Calculated properties

When the reaction H2 → H* + H* (dissociative adsorption) on bare amorphous InGaZnO4 (1.16 nm² cell) is calculated with HSE06-D3(BJ)//r²SCAN+rVV10 (remark: r2SCAN+rVV10 missed its lab check on barriers; a product with both H on O may be much lower; one patch of a glass that a learned potential made), the reverse barrier height is 0.63 eV.
When a regular Si-O bond near the interface of amorphous SiO2 on amorphous InGaZnO4 (model 2) (0.8 Å into the amorphous SiO2 from interface 2, total charge 0, reaction: Si-O + H2O → Si-OH + H-O) is calculated with r²SCAN+rVV10 (remark: one path at one site in one model; an end point may not be fully relaxed; more than one step, with one saddle converged; the path dips below its end; not checked against measurements), the activation energy of the reverse reaction is 0.17 eV.
When the etch step *NbF3 + *F → NbF4(g) (the Nb is an adatom, and takes F from the terrace) on Nb(110) whose terrace holds 3.3 F atoms per nm² (1.23 nm^2 surface supercell) is calculated with RPBE//r²SCAN+rVV10 (remark: not checked against measurements; a higher saddle may lie on the way; the product is barely a minimum), the barrier for the reverse step, starting from the adsorbed products is 0.00 eV.
We ran HSE06 hybrid DFT on Si DB with Si_2O backbonding near the interface of HfO2/SiO2/Si(001) (0.6 Å into the Si from interface 1, the upper (001) face of Si against SiO2, total charge 0, reaction: Si• + HF → Si-F + H) (remark: one path at one site in one model; the released atom ends up bonded, not free; not checked against measurements) and found that its activation energy of the reverse reaction is 1.67 eV.
We ran r2SCAN meta-GGA on near-interfacial V_O in an amorphous HfO2/InGaZn4O7 bilayer, both layers amorphous (5.5 Å into the amorphous HfO2 from interface 2, total charge +2, reaction: H in the O vacancy + H on a nearby anion → the vacancy + H2) (remark: one path at one site in one model; the H2 is bound to the site; more than one step, with one saddle converged; not checked against measurements) and found that its activation energy of the reverse reaction is 0.37 eV.
When a Si dangling bond (backed by three Si, a model of the Pb1 centre) near the interface of SiO2 on a Si(001) substrate (0.6 Å into the Si from interface 2, total charge 0, reaction: Si-H + HF → Si-F + H2) is calculated with r2SCAN meta-GGA (remark: one path at one site in one model; the products have a lower arrangement; not checked against measurements), the activation energy of the reverse reaction is 1.95 eV and the ΔE_rxn is -0.43 eV.
We ran HSE06-D3(BJ)//r²SCAN+rVV10 on the etch step (*Ge)(*Si)SiCl2 + HCl(g) → (*Si)SiCl3 + *GeH (HCl breaking the Si-Ge back bond; once the site has reacted with 1 HCl) on Si0.5Ge0.5(100)(2×1) with one Cl per dimer atom (1.22 nm^2 surface supercell) (remark: r2SCAN+rVV10 missed its lab check on barriers; includes the strain of a crowded layer; one random arrangement of the alloy; other bonds change too) and found that its E_a,rev is 0.77 eV.
When the etch step (*Si)2(*SiBr)SiBr + H(g) → Si-H-Si, with the radical bridging the two atoms whose bond has parted (H• breaking the Si-Si back bond) on Si(100)-(2×1):Br with one Br on each dimer atom (1.18 nm^2 surface supercell) is calculated with r²SCAN+rVV10 (remark: this method missed its lab check on barriers; semilocal DFT tends to lower or remove radicals' barriers; the saddle covers only a later part of the step; the saddle covers only part of the step), the E_a,rev is 0.31 eV.
We ran r2SCAN meta-GGA on an O vacancy near the SiO2/Si0.75Ge0.25(001) interface, with Si0.75Ge0.25 strained to Si (2.0 Å into the amorphous SiO2 from interface 1, total charge 0, reaction: Si-Si + H2 → Si-H + H-Si) (remark: one path at one site in one model; may include a change elsewhere in the stack; not checked against measurements) and found that its activation energy of the reverse reaction is 2.36 eV.
When the ligand transfer F* + SiCl2(CH3)2 → Cl* + SiFCl(CH3)2, which hands Cl to a top Y atom (originally bonded to 8 F) on YF3(010) surface (1.66 nm^2 surface supercell) is calculated with ωB97M-V//r²SCAN+rVV10 (remark: r2SCAN+rVV10 missed its lab check on barriers; a higher saddle may lie on the way; the saddle covers only a later part of the step; the saddle covers only part of the step), the barrier for the reverse step, starting from the adsorbed products is 1.10 eV.
We ran r²SCAN+rVV10 on the etch step *NiCl + *Cl → NiCl2(g) (the Ni is an adatom, and takes Cl from the terrace) on NiAl(110) with 4.3 Cl per nm² on its terrace (0.92 nm² cell) (remark: not checked against measurements; the product is barely a minimum) and found that its barrier for the reverse step, starting from the adsorbed products is 0.01 eV.
When a threefold-coordinated N with a dangling bond (bonded to three Ga) near Si3N4/GaN interfaces on polar GaN faces (0.8 Å into the GaN from interface 2, the N face, (000-1), of GaN against Si3N4, total charge +1, reaction: N-H + H on an anion → bare N + H2) is calculated with HISS (remark: one path at one site in one model; the end was held apart, and is no minimum; a doubtful saddle; no saddle lies above both ends; a lower spin state wasn't relaxed; not checked against measurements), the activation energy of the reverse reaction is 0.00 eV.
We ran r2SCAN meta-GGA on a Si dangling bond bonded to two C atoms and one N atom near the interface between nitrided SiO2 and 4H-SiC(11-20) (0.6 Å into the 4H-SiC from interface 1, total charge +1, reaction: among the atoms of Si-H, a step that forms C-H) (remark: one path at one site in one model; a more direct path may be much lower; the end is hardly a minimum; the end differs between HSE06 and r2SCAN; the same calculation in HSE06 missed its lab check) and found that its activation energy of the reverse reaction is 0.01 eV.
We ran HISS on a N3≡Ga• dangling bond near the Al2O3/Al0.25Ga0.75N(0001) interface (0.9 Å into the Al0.25Ga0.75N from interface 1, the Ga face, (0001), of Al0.25Ga0.75N against Al2O3, total charge 0, reaction: Ga• + NH3 → Ga-NH2 + H) (remark: one path at one site in one model; the released atom ends up bonded, not free; not checked against measurements) and found that its activation energy of the reverse reaction is 0.40 eV.
We ran ωB97M-V//r²SCAN+rVV10 on the reaction O-Zr(NMe2)3* → O-Zr(NMe2)(NMeCH2)* + HNMe2 (hydrogen transfer between ligands; following O-H* + Zr(NMe2)4 → O-Zr(NMe2)3* + HNMe2; the grafted Zr is bonded to one O and one OH of the surface) on hydroxylated (101) surface of α-cristobalite SiO2, 4.9 OH nm⁻², all single silanols (periodic surface cell, 1.63 nm²) (remark: not checked against measurements; a lower path may exist; other bonds change too) and found that its ΔE‡_rev (adsorbed products) is 1.28 eV.
When the etch step *GaCl + *N + HF(g) + H2O(g) → *GaCl-F + *N-H + H2O(g) (HF splitting its H-F bond over GaCl and N, with H2O as the proton's relay) on GaN(0001), with three Cl for every four top Ga atoms (at a site where one N atom starts bonded to Ga at 1.93, Ga at 1.94, Ga at 1.95, Ga at 1.98 Å, 1.05 nm² cell) is calculated with HSE06-D3(BJ)//r²SCAN+rVV10 (remark: not checked against measurements; a higher saddle may lie on the way; other bonds change too; the polar slab has an unscreened field; the product isn't quite the equation's; the saddle covers only a later part of the step; the saddle covers only part of the step), the barrier for the reverse step, starting from the adsorbed products is 0.88 eV.